Computed values

1. Pb-doped CaTiO3 perovskite (1 Pb replacing Ca per 8 f.u.), vanishing stress tensor: r2SCAN+rVV10 (remark: not checked against measurements; the perovskite cell's tilts and polarity may come from its cation order) excess energy over a mechanical mixture of 0.875 perovskite CaTiO3 and 0.125 perovskite PbTiO3 53.0 meV per formula unit